DFT (r2SCAN) predicts that As incorporated on the Si sublattice (As_{Si}) (site 1 of 2) in Sr3LaSi8 (R32) (1 in 16) has a density of states within about 0.4 eV of the Fermi energy of 0.318 states/eV per atom.

RPBE predicts that a neutral Cu interstitial defect (Cu_{i}) in Li6ZnCl8 (Fm-3m) (30-atom cell) (remark: doubtful) has a total magnetic moment per cell of 0.111 μ_B and a largest local spin magnetic moment μ_spin of 0.044 μ_B.

rev-vdW-DF2 predicts that P incorporated on the Se sublattice (P_{Se}) in MoSSe (P-6m2) (under +2% of biaxial strain in the (0001) plane, 1 in 8) has an energy of substitution of 1.24 eV.

optB86b-vdW predicts that a sheet of brucite MgH2O2 (P-3m1) (5 layers) has a CBM effective mass of 0.89 m_0.

DFT-PBE predicts that HfTi2Si3C6 (Cm) has a calculated density of 4.847 g/cm³, a mean NN distance of 1.950 Å, a cell length a of 5.592 Å, a unit cell dimension b of 9.687 Å, a c of 5.755 Å and an angle between the a and c axes of the conventional cell of 108.8 deg.

MACE-MPA-0 (machine-learned potential) predicts that the NiCu (110) surface (Pm-3m) (4.0 Å film) has an E_surf of 1.44 J/m2.

PBE+D3(BJ) gives a sheet of ZrSSe (P3m1) (1 layer) a CBM effective mass of 0.41 m_0.

PBE0@PBE gives the hexagonal cadmium(II) sulfide (10-10) surface (10.9 Å film) a valence band maximum below the vacuum level of 6.99 eV. Experimentally, CdS (P63mc) has an ionisation energy of 7.21 eV.